Calculated properties

monoclinic Ga2O3, nearest-neighbor Ti_Ga–N_O pair, charge state 0, occupying a 3-coordinated O site and a 6-coordinated Ga site, Cs point symmetry by PBEsol at r²SCAN's lattice -> N–Ti bond length at the defect 1.797 Å
c-BN, point defect Pt_i by r²SCAN with HSE06 band edges (remark: a lower state may be missing; the guest may have taken a host atom's site; not converged with the cell's size; such peaks were too low in GaN) -> PL band maximum ħω_max for radiative capture of a VBM hole in charge state 0 2.29 eV
Ir(c-CCHCHCHCH)(C2H4)2* → Ir(C2H4)2* + c-CCHCHCHCH* on Ir(111) by harmonic transition-state theory on RPBE//rev-vdW-DF2 (remark: an adsorbate's ring lies on the surface, and has nearly left its metal; the saddle has no imaginary mode on a rigid slab; the saddle is mainly another motion than the bond's breaking) -> base-10 logarithm of the forward reaction rate constant in s⁻¹ at 200 °C 6.7, base-10 logarithm of the forward reaction rate constant in s⁻¹ at 300 °C 8.0, base-10 logarithm of the forward reaction rate constant in s⁻¹ at 400 °C 8.9
monoclinic ZrO2 (space group P21/c), Ru on Zr's site, charge -1, spin 1/2, about C1 symmetry, nucleus: Ru with 6 O at 1.99 to 2.23 Å, part of the defect and with the most spin by HSE06 (remark: not checked against measurements; the sign means little, as η is near 1) -> CQ(¹⁰¹Ru) 140 MHz, asymmetry parameter η 0.95
α-cristobalite SiO2(101) with 4.9 single silanols per nm², band of the C-O stretch of O bonded to C and Hf (mixed with the rock of CH3 bonded to C; the higher in wavenumber of 2 such; one mode per cell) at the reacting site after the step O-HfCl3* + iPrOH → O-HfCl2(OiPr)* + HCl (earlier: HfCl4 binds at O-H and loses Cl as HCl), 1.6 nm² cell by PBEsol (remark: such values missed their lab check in r2SCAN+rVV10; another conformer than in r2SCAN+rVV10; the product may have lower forms) -> harmonic frequency ω 1162 cm^-1
Hf(HN(CH3)2)(N(CH3)2)3N adsorbed on Hf/N-terminated HfN(100) by rev-vdW-DF2 (remark: this method missed its lab check) -> E_form using solid Hf and CH4, NH3 and H2 gases as references 1.36 eV
amorphous InGaO_x (In/Ga = 1/2), O atom (bonded to 2 In and 2 Ga at 1.84 to 2.32 Å), defect-free quenched configuration #3 by HSE06 on r²SCAN geometries (remark: such values missed their lab check; a learned potential made the glass) -> ¹⁷O QCC (C_Q) 1.92 MHz
Pb solute atom at the Σ9 (114) symmetric tilt grain boundary about the [1-10] axis in body-centred cubic Mo, substitutional at the most compressed Mo site, one solute per 0.84 nm² by r2SCAN (remark: this method missed its lab check) -> segregation energy from substitutional solution in bulk molybdenum (negative when the solute is bound) -0.54 eV
luzonite Ga3AlAs4 (space group P-43m), Nb on Al's site, an ordered alloy by DD-RSH-CAM (remark: a charge may not be stable) -> maximum stable charge state, q_max 2 e
HfSiO4 (space group I41/amd), P on Si's site next to Si on Hf's site, charge 0, spin 1/2, about C1 symmetry, nucleus: O with 2 Si at 1.66 to 1.78 Å and 1 Hf at 2.36 Å, 1.78 Å from the atom with the most spin by DD-PBE0 on HSE06 geometries -> isotropic hyperfine parameter a for ¹⁷O -98.7 MHz, A_dip(¹⁷O) (A∥ = A_iso + 2A_dip) -7.97 MHz, quadrupolar coupling constant χ of oxygen-17 -4.95 MHz, spin density integrated over the atom's Voronoi cell 0.054 electrons
Ru2Al3 (space group I4/mmm), bromine trapped by the ruthenium vacancy, Br with 4 Ru and 5 Al neighbors, one Al leaving its site to form the antisite Al_Ru by RPBE on rescaled r²SCAN geometries (remark: not checked against measurements; the small cell strains the interstitial, raising its energy) -> binding energy Eb between the vacancy and the Br interstitial (zero-point vibrations omitted, positive if binding is favourable) 4.08 eV, Br–vacancy binding energy (relative to interstitial Br, positive for attraction, with r2SCAN ZPE correction) 4.08 eV
reaction Ru(cymene)(chd)* → Ru(cymene)* + chd* on Ru(10-15) precovered with 0.6 cymene per nm², 1.69 nm² cell, chd: 1,3-cyclohexadiene, cymene: p-cymene by rev-vdW-DF2 (remark: the barrier may be far too high, as the path may not begin at the reactant's lowest pose; the layer rearranges into a higher form than its reference, and a lower one may exist; close to its periodic image, so may depend on the cell's size; the search may have missed a lower arrangement of the layer) -> Ru-C separation at the saddle point for the dissociating bond 3.08 Å, ν_imag of the transition state (magnitude, slab frozen) 54 cm^-1, net Bader charge on the adsorbate in the activated complex -0.80 e, zero-point energy correction to the forward activation energy 0.03 eV
decomposition of surface-bound SiH2I2 to surface-bound SiH2I and I on Si-terminated IrSi(011) (b < a < c) bearing an Ir precoverage of 19.1 per nm², supercell area of 1.57 nm² by rev-vdW-DF2 (remark: this method missed its lab check on clean surfaces' barriers; the surface itself rearranges; an adsorbed state may be short-lived; the saddle is mainly another motion than the bond's breaking) -> reverse activation barrier from the separately adsorbed products 2.21 eV
o-HfO2 (space group Pca21), nearest-neighbor Y_Hf–Al_Hf pair, charge -1, spin 1/2, about C1 symmetry, nucleus: Al with 6 O at 1.90 to 2.04 Å, part of the defect, 1.9 Å from the atom with the most spin by r²SCAN on HSE06 geometries (remark: this charge is never the stable one; the electron may be partly the host's own; the isotropic part lacks core polarization) -> ²⁷Al isotropic hyperfine coupling constant -27.5 MHz, axial part b of the aluminum-27 hyperfine interaction (A∥ = A_iso + 2b) 0.76 MHz
bare Pt(111) substrate, ordered monolayer of the phosphonic acid C6H7O3P (R-PO(OH)2 → RPO3H* + ½ H2, R = phenyl), 5 molecules/nm², 2 per cell by rev-vdW-DF2 (remark: this kind of calculation missed its lab check; such changes were mostly too negative; includes a rearrangement of the surface) -> work function shift ΔΦ on coating -2.63 eV
splitting of Si(CH3)(OH)2–CH3 (a cluster mimicking low-k organosilica) at the Si–C bond by HF under aqueous conditions, 3 more waters included explicitly, 1 mol dm⁻³ etchant, proceeds dissociatively by DLPNO-CCSD(T)/CBS//B3LYP-D4 plus ωB97M-V/SMD solvation (remark: this method missed its lab check) -> Δ‡G at 25 °C (greatest increase from the reactants or any preceding local minimum) 178.7 kJ/mol, log10 of the Eyring rate constant per bond (s⁻¹) at 25 °C and 1 M etchant -18.5
wurtzite GaN with 25% Zn and 25% Sn on the cation sublattice, stress-free, Ga24Zn12Sn12N48 SQS supercell, one configuration by r²SCAN+rVV10 (remark: the gap is narrow, which makes responses unsure) -> effective polar phonon frequency perpendicular to c 492 cm^-1, effective frequency of polar phonons polarised along c 475 cm^-1
reaction Al(N(CH3)2)2(Me-amd)* → Al(N(CH3)2)2* + Me-amd* on Al/Cu-terminated η2-CuAl(001) (axes b < c < a), Me-amd: N,N'-dimethylacetamidinate by harmonic transition-state theory on RPBE//rev-vdW-DF2 (remark: the barrier may be too low, as DFT didn't follow the whole path) -> base-10 logarithm of the forward reaction rate constant in s⁻¹ at 200 °C 6.2, base-10 logarithm of the forward reaction rate constant in s⁻¹ at 300 °C 7.7, base-10 logarithm of the forward reaction rate constant in s⁻¹ at 400 °C 8.7, log10 of the reverse rate constant in s⁻¹ at 300 °C, per site at unit coverages 0.8, log10 γ at 300 °C, γ = reaction probability per gas-surface collision -8.4
pristine β-Si3N4(10-10), Si atom (in ClH2Si; bonded to 2 H and Cl, and to N of the surface) of reacted SiH2Cl2 (split into ClH2Si (on N) and Cl (on Si)), θ = 0.76 nm⁻² by HSE06 ΔSCF on r²SCAN+rVV10 geometries (remark: not checked against measurements; other products may be lower) -> Si 2p3/2 binding energy shift with respect to Si bound to 2 H and 2 Cl atoms in gaseous SiH2Cl2 -1.63 eV
amorphous In-Ga-Zn oxide (In:Ga:Zn = 1:4:1), O atom (of a hydroxyl; neighbours Ga at 1.92 Å (which has 5 O), Ga at 1.92 Å (5 O); H at 0.973 Å; 0.97 Å from the defect) at an O vacancy holding two H (charge +2; as one H on metal and a hydroxyl; the missing O was bonded to 2 Ga and 1 Zn; nearest metals Ga at 1.8 Å, Ga at 1.9 Å, Zn at 2.6 Å, Ga at 2.9 Å and Ga at 3.7 Å) by r2SCAN (remark: not checked against measurements; a learned potential made the glass; without the cell's charged background, about 0.2 eV higher per unit of positive charge; with the core hole its sign may differ) -> O 1s XPS binding energy shift (initial-state approximation) referenced to the mean of all O sites in the defect-free film 0.98 eV, initial-state oxygen 1s core-electron binding energy minus that of the same atom without the defect 1.05 eV
amorphous InZnO_x (In/Zn = 1/1), O atom (bonded to 1 In and 3 Zn; 3.75 Å from the defect) at interstitial H (charge +1; as a hydroxyl; nearest metals Zn at 2.5 Å, Zn at 2.6 Å, Zn at 2.6 Å, In at 2.6 Å and In at 2.8 Å) by r2SCAN (remark: such values missed their lab check; a learned potential made the glass; the sign means little, as η is near 1) -> ¹⁷O QCC (C_Q) -1.74 MHz, electric field gradient asymmetry parameter 0.99
elementary step Si2H6* → SiH3SiH2* + H* on TaSi2(10-12) (Si termination) with CH3 pre-adsorbed at 7.9 per nm², supercell area of 1.53 nm² by r²SCAN+rVV10//rev-vdW-DF2 (remark: the same calculation in rev-vdW-DF2 missed its lab check on clean surfaces' barriers; the surface itself rearranges; the layer rearranges into a higher form than its reference, and a lower one may exist; an adsorbed state may be short-lived; the layer has a lower arrangement that the search missed; the barrier may be too low, as DFT didn't follow the whole path) -> reverse activation barrier from the separately adsorbed products 1.58 eV
amorphous GaZnO_x (Ga/Zn = 1/1), O atom (bonded to 2 Ga and 1 Zn; 3.91 Å from the defect) at an O vacancy (charge +2; the missing O was bonded to 2 Ga and 2 Zn; nearest metals Ga at 1.9 Å, Zn at 2.2 Å, Zn at 2.3 Å, Ga at 3.3 Å and Zn at 3.6 Å) by HSE06 on r²SCAN geometries (remark: such values missed their lab check; a learned potential made the glass; includes a lasting rearrangement of the glass) -> ¹⁷O QCC (C_Q) 5.61 MHz
alpha-Al2O3 (space group R-3c), Ge on Al's site next to Zr on Al's site, charge +1, spin 1/2, about C3 symmetry, nucleus: O with 2 Al at 1.82 to 1.83 Å and 1 Zr at 2.08 Å, 2.34 Å from the atom with the most spin, mean of 3 alike by DD-PBE0 on HSE06 geometries (remark: this charge is never the stable one; the sign means little, as η is near 1) -> quadrupolar coupling constant χ of oxygen-17 -2.58 MHz